Computed values

Crystal, Space group, System, Theory, Remark, Highest optical phonon frequency at Γ [cm-1]
AuGaSe2, No. 122, on the lattice of AgGaSe2, DFT-PBEsol, without LO-TO splitting, 230